Task: estimate the r²SCAN+D3(BJ) result for C2H3AgClN in P21/m (at 4.5 GPa).
Answer: wavenumber of the lowest-lying optical phonon at the Brillouin zone centre (negative if imaginary) 37.09 1/cm

Q: What does optB88-vdW give for CrB-type YGe in Cmcm?
A: The wavenumber of the lowest-lying optical phonon at the Brillouin zone centre (negative if imaginary) is 92.18 1/cm.

Q: What does r2SCAN give for Ba2SrP2O6 in C2/m?
A: The wavenumber of the lowest-lying optical phonon at the Brillouin zone centre (negative if imaginary) is -409.1 1/cm.

Q: What does PET-OMat-S (machine-learned potential) give for Sc2BiS4 (scandium bismuth sulfide) in C2/m?
A: The wavenumber of the lowest-lying optical phonon at the Brillouin zone centre (negative if imaginary) is -47.62 1/cm.

Q: What does PET-OMAD-S (machine-learned potential) give for Rb4KH5 (rubidium potassium hydride) in R-3m?
A: The wavenumber of the lowest-lying optical phonon at the Brillouin zone centre (negative if imaginary) is 32.20 1/cm.

Q: What does PET-OMat-S (machine-learned potential) give for Al7NAs6 in R3?
A: The wavenumber of the lowest-lying optical phonon at the Brillouin zone centre (negative if imaginary) is 100.8 1/cm.

Q: What does r2SCAN give for intermetallic NiCuSn4 in P4/mmm (shear strain of +3.6% between the [110] and [001] directions)?
A: The wavenumber of the lowest-lying optical phonon at the Brillouin zone centre (negative if imaginary) is 62.90 1/cm.

Task: estimate the PET-MAD-S 1.6 (machine-learned potential) result for β-WSi2 (under uniaxial strain of -0.8% in the [11-20] direction).
Answer: wavenumber of the lowest-lying optical phonon at the Brillouin zone centre (negative if imaginary) 154.1 1/cm

Task: estimate the HSE06 result for Pb5Sb2OTe in P4/mmm.
Answer: wavenumber of the lowest-lying optical phonon at the Brillouin zone centre (negative if imaginary) -127.1 1/cm

Task: estimate the HSE06 result for VIrPd in P63/mmc (on the lattice of VIrCo).
Answer: wavenumber of the lowest-lying optical phonon at the Brillouin zone centre (negative if imaginary) 109.3 1/cm

Task: estimate the HSE06 result for BaNi3 in R-3m (+2% uniaxial strain along [0001]).
Answer: wavenumber of the lowest-lying optical phonon at the Brillouin zone centre (negative if imaginary) -178.1 1/cm

Task: estimate the Stillinger-Weber (force field) result for CdHgS2 (cadmium mercury sulfide) in R3m (pressure: 6 GPa).
Answer: wavenumber of the lowest-lying optical phonon at the Brillouin zone centre (negative if imaginary) 45.07 1/cm

Task: estimate the PET-OMAD-S (machine-learned potential) result for Ta4C (tantalum carbide) in I41/amd.
Answer: wavenumber of the lowest-lying optical phonon at the Brillouin zone centre (negative if imaginary) 49.77 1/cm

Task: estimate the PBEsol result for In4AuSb5 (indium gold antimonide) in Imm2.
Answer: wavenumber of the lowest-lying optical phonon at the Brillouin zone centre (negative if imaginary) 20.24 1/cm

Q: What does PBEsol give for ScTaO4 (scandium tantalum oxide) in C2/c?
A: The wavenumber of the lowest-lying optical phonon at the Brillouin zone centre (negative if imaginary) is 105.2 1/cm.

Task: estimate the r2SCAN result for MgHgTe2 (magnesium mercury telluride) in Pmn21 (pressure: 2 GPa).
Answer: wavenumber of the lowest-lying optical phonon at the Brillouin zone centre (negative if imaginary) 16.37 1/cm